When MgVO2 in #123 is calculated with r2SCAN+U, the crystal density is 4.56 g/cm^3 and the energy relative to the most stable decomposition products is 19 meV atom⁻¹.
When CaCu2AuTc4O12 in #71 is calculated with r2SCAN+U, the crystal density is 7.25 g/cm^3 and the energy relative to the most stable decomposition products is 100 meV atom⁻¹.
When EuPtTiTe5 in #11 is calculated with r2SCAN, the volume is 30 A^3/atom.
When Cu7O6 in #10 is calculated with r2SCAN, the calculated smallest direct gap is 0.46 eV.
We ran r2SCAN on MnCoGa4 in P4/mmm (remark: the magnetic order is undecided) and found that its net magnetization is 0.0 Bohr magnetons per atom.
When Ca4O3 in #166 is calculated with r2SCAN, the crystal density is 2.94 g/cm^3, the energy relative to the most stable decomposition products is 88 meV atom⁻¹, the atomization energy per atom is 5.08 eV/atom and the Fermi-level density of states is 0.18 per eV per atom.
We ran r2SCAN+rVV10 on TlPb3Se3I in Pm-3m and found that its formation energy from the elements is -0.4 eV/atom.
When LiTi2Co2Rh4Sn3 in #164 is calculated with r2SCAN, the net magnetization is 0.0 Bohr magnetons per atom.
We ran r2SCAN on InMoN2 in P-3 and found that its volume is 13 A^3/atom.
We ran r2SCAN+rVV10 on AgZn2InTe4 in #82 and found that its bulk modulus B0 is 49 GPa.
When RbCO2N4 in C2/c is calculated with r2SCAN+rVV10, the bulk modulus B0 is 26 GPa.
When NiGa(10-13) in #191 (spin-unpolarized) is calculated with r2SCAN, the E_surf is 1.7 J/m^2.
When ScMo2 in #129 is calculated with r2SCAN, the formation energy from the elements is 0.0 eV/atom.
When La2Ni2Se5 in #36 is calculated with r2SCAN+rVV10, the calculated bandgap energy is 0.2 eV.
We ran r2SCAN on Ti2SiAs in Cmcm and found that its relative mass taken up as H2 in the first step is 0.51 %.
When Mn2Pd3S6 in #51 is calculated with r2SCAN, the crystal density is 4.40 g/cm^3, the energy relative to the most stable decomposition products is 51 meV atom⁻¹, the atomization energy per atom is 3.94 eV/atom and the Fermi-level density of states is 0.18 per eV per atom.
We ran r2SCAN on CoSn2 in I4/mcm and found that its net magnetization is 0.0 Bohr magnetons per atom.
When LiBC2O6(0 0 1) in #5 is calculated with r2SCAN, the E_surf is 0.5 J/m^2.
When Ca3Ti2O6 in #12 is calculated with r2SCAN+U, the modulus of rigidity is 73 GPa and the modulus of elasticity in tension is 181 GPa.
When Gd2Mg2O5 in #11 is calculated with r2SCAN, the largest atomic magnetic moment is 6.86 μ_B, the μ_0M_s is 0.00 T and the FM stabilisation energy against the most favourable competing order is -4 meV per magnetic atom.
We ran r2SCAN+rVV10 on Y2MoO7 in #71 and found that its formation energy from the elements is -2.6 eV/atom.
We ran PBEsol on Ti3NbCo8Al4 in #221 and found that its modulus of rigidity is 104 GPa and its modulus of elasticity in tension is 267 GPa.
We ran PBEsol+DMFT at 600 K with a fixed double counting, paramagnetic on Sr2CoRh in #160 (double counting: fixed, bands: pbesol, kelvin: 600) and found that its DMFT-calculated electronic gap of the paramagnet is 0.0 eV, its ratio of the DMFT effective mass to the band mass is 2.51, its linear specific-heat coefficient γ (DMFT, per f.u.) is 45.0 mJ/(mol K²), its largest screened local moment along one axis from paramagnetic DMFT is 1.17 μ_B and its largest single-axis instantaneous local moment from dynamical mean-field theory is 1.69 μ_B.
We ran r2SCAN+U+rVV10 on CoSbO3 in #148 and found that its net magnetization is 0.0 Bohr magnetons per atom.
When beta-dialuminium titanium pentaoxide is calculated with HSE06, the volume is 10 A^3/atom.
We ran r2SCAN on Sr2Cu2IrO5 in #2 and found that its formation energy from the elements is -1.6 eV/atom.
We ran r2SCAN on Zn3Ge3N4 in #7 and found that its crystal density is 6.11 g/cm^3, its energy relative to the most stable decomposition products is 72 meV atom⁻¹, its atomization energy per atom is 3.72 eV/atom and its Fermi-level density of states is 0.05 per eV per atom.
We ran r2SCAN+U on LiMg2CoMn2O8 in P43212 and found that its formation energy from the elements is -2.2 eV/atom.
We ran r2SCAN on Na2Rh2Cd2B in I4/mmm and found that its calculated bandgap energy is 0.0 eV.
When Cd2PF in #141 is calculated with r2SCAN+rVV10, the volume is 18 A^3/atom.
We ran HSE06 on MgBe3TiB3P3O18 in #159 and found that its formation energy from the elements is -2.6 eV/atom.
We ran r2SCAN+U on Ba2NiPdO5 in #12 and found that its crystal density is 6.61 g/cm^3, its energy relative to the most stable decomposition products is 67 meV atom⁻¹ and its Fermi-level density of states is 0.13 per eV per atom.